First-principles data

We ran r²SCAN on CrSiB (space group Cmcm) and found that its heat of formation is -0.2 eV atom⁻¹.
When Ca2Pt (space group Pnma) is calculated with r²SCAN, the heat of formation is -0.8 eV atom⁻¹.
We ran PBEsol on CaY2C6 (space group C2/m) and found that its heat of formation is -0.1 eV atom⁻¹.
When PbFCl-type BaHCl is calculated with vdW-DF-cx, the heat of formation is -1.8 eV atom⁻¹.
We ran optB86b-vdW on 1T-Nb2CS2 (space group P-3m1) and found that its heat of formation is -1.0 eV atom⁻¹.
We ran PBEsol on NaPb7S8 (space group Fm-3m) and found that its heat of formation is -0.6 eV atom⁻¹.
We ran r²SCAN on Cd3Be(SCN)8 (space group P1, #1) and found that its heat of formation is 0.0 eV atom⁻¹.
We ran r²SCAN on BaPd5P3 (space group Cmcm, #63) and found that its heat of formation is -0.7 eV atom⁻¹.